Computed values

formula; symmetry; theory; remark; magnetic moment [μ_B/atom]
zinc silicon diarsenide; R3m; r²SCAN+rVV10; -; 0.00
WHfLi2N4; Pc; r²SCAN; -; 0.00
YSe2S; Cmcm; r²SCAN+rVV10; -; 0.00
TaBeBO5; P21/c; HSE; -; 0.00
Pd3MgO7; P-1; r²SCAN; -; 0.00
SnPtS; P213; HSE; -; 0.00
zinc-blende gallium(III) arsenide; -; r²SCAN+rVV10; -; 0.00
TaLi6Te3SeI3; R3; r²SCAN; -; 0.00
NiTi2B2; Cmmm; r²SCAN; the magnetic order is undecided; 0.00
Sb2B3N3; P321; r²SCAN+rVV10; -; 0.00
ordered MoTe1.25Se0.75; Pm; r²SCAN+rVV10; -; 0.00
AlSi2; I41/amd; r²SCAN; -; 0.00
Zn3CuTa2; P63/mmc; r²SCAN; the magnetic order is undecided; 0.08
MgNiZn2Ge; P4/nmm; GGA-PBEsol; -; 0.00
manganese(II) metavanadate; P42/mnm; r²SCANh; -; 0.56
Ta4TiB10; P6/mmm; r²SCAN; -; 0.00
CdHg5S6; C2; HSE; -; 0.00
Ti2N; R-3m; r²SCAN+D3; -; 0.00
lead ferrotantalate; I4mm; r²SCAN+U; -; 0.00
CuLa2SbSe5; Ima2; r²SCAN+rVV10; -; 0.00
K2AlOHF5; P2; r²SCAN; -; 0.00
Al2TlAuPd2Ti3Li2; Imm2; B3LYP; -; 0.00
Hf7C5Cl4; P-3m1; r²SCAN; -; 0.00
lutetium hydride oxide; P21/c; r²SCAN; -; 0.00